Computed values

At the HSE06+D3(BJ) level, a neutral missing S atom (site 1 of 7) in Mo2Re2S7Se (No. 6) (24-atom host supercell, chemical potentials taken from the elemental phases) (remark: doubtful: it includes the strain energy of another functional's geometry) shows a formation energy of 2.1 eV.
At the r²SCAN level, neutral antisite Ti on the Sc sublattice in ScTi2VO6 (No. 146) (40-site supercell) (remark: doubtful) shows an average outward breathing displacement of the defect's nearest neighbours of -0.048 Å and a maximum host-atom displacement Δr_max of 0.085 Å.
At the GGA-PBEsol level, TiTaCo2 (P4/mmm) shows a Debye temperature from elastic wave velocities of 381.6 K.
At the HSE level, the HfPdSi(001) surface (No. 62) (3.8 Å thin film) shows a theoretical bandgap energy of 0.0 eV.
At the GGA-PBEsol level, the Cd2Mn3O8(110) surface (No. 12) (15.1 Å thin film) (remark: not the ground state) shows a max. atomic spin moment ms of 2.569 Bohr magnetons.
According to r²SCAN, neutral antisite Cu on the Sc sublattice in Sc2ZrCoCu2Al3 (No. 38) (36-site supercell) has an average outward breathing displacement of the defect's nearest neighbours of -0.045 Å and a maximum host-atom displacement Δr_max of 0.141 Å.
At the GGA-PBEsol level, Y2ScInN (No. 123) (remark: doubtful: the cell and its end members may not have kept one structure) shows an enthalpy of mixing ΔH_mix from the Pm-3m end members Sc3InN and Y3InN of 20.11 meV/atom.
At the GGA-PBEsol level, Sr2Cu4ZnSi3 (P-4m2) shows a DOS within ~0.4 eV of EF of 0.421 states/eV per atom.
At the SG4 level, a neutral missing P atom (site 3 of 5) in Mo8P5 (No. 6) (molybdenum-rich, 26 atoms/cell) (remark: doubtful: it includes the strain energy of another functional's geometry) shows a formation energy of 2.0 eV.
At the GGA-PBEsol level, Cs2LiAgBr2Cl2 (No. 25) (remark: doubtful: the cell and its end members may not have kept one structure) shows an enthalpy of mixing ΔH_mix from the P4mm end members Cs2LiAgBr4 and Cs2LiAgCl4 of 9.971 meV/atom.
According to vdW-DF3-opt1, Sn2GeBr6 (No. 162) has an enthalpy of formation of -1.0 eV per atom.
At the r²SCAN level, Y3ZnGa2 (No. 123) shows an enthalpy of formation of -0.6 eV per atom.
According to r²SCAN, Te substituting for Se (site 1 of 3) in Cr7Se8 (C2/m) (1 in 16) (remark: doubtful: it includes the strain energy of another functional's geometry) has a substitutional energy of 1.2 eV.
According to WC, the Y2TeS(11-20) surface (No. 160) (7.9 Å thin film) (remark: doubtful: it includes the strain energy of another functional's geometry) has a γ_surf of 1.1 J/m^2.
At the GGA-PBEsol level, Pb2SeS (No. 123) (ε_biaxial = +0.75%, strain plane (001)) shows a cell length a of 4.281 Å and a unit cell dimension c of 5.995 Å.
According to GGA-PBEsol, a (110) thin film of LaCoPdP2 (t_film ≈ 8 Å, surface ∥ parent {100}_tet, Ru replacing the outermost Co) has a work function φ of 4.0 eV.